First-principles data

compound & system & theory & remark & result \\
\hline
an O vacancy with added N near the interface of amorphous SiO2 on amorphous InGaZnO4 & 6.3 Å into the amorphous InGaZnO4 from interface 2 & HSE06 & one site in one model; a metastable level; the glass itself may hold the carrier; this method missed its lab check & Fermi level above the amorphous InGaZnO4 VBM at which charge states +1 and 0 have equal formation energy 2.39 eV; Fermi level above the amorphous InGaZnO4 VBM at which charge states 0 and -1 have equal formation energy 2.08 eV \\
O-site N near the a-Al2O3/a-InGaZnO4 interface & site in the amorphous Al2O3 film, 1.4 Å off interface 2, CN = 3 (Al) & TASK & one site in one model; a metastable level in HSE06; includes a wider rearrangement of the stack; not converged with the cell's size; an unsure charge correction; the same calculation in HSE06 missed its lab check & Fermi level above the amorphous InGaZnO4 VBM at which charge states +4 and +3 have equal formation energy 2.11 eV \\